We ran self-consistent phonons (a learned potential corrected by r2SCAN+U, on DFT's structure as the potential relaxed it when warm) on HfV2O6 (P4_2/mnm) (temperature: 300) and found that its SCPH anharmonicity parameter σ at room temperature with an r2SCAN+U-corrected interatomic potential and no zero-point fluctuations is 0.33.